Calculated properties

## ZrTaCo4 (F-43m, No. 216), Al-on-Co substitution, sublattice concentration 1/16
GGA-PBEsol results
substitution energy E_sub: -0.60 eV

## Pt3Al (P4/mbm), Rh substituting for Al, 1 in 8
HSE results
substitution energy E_sub: 4.50 eV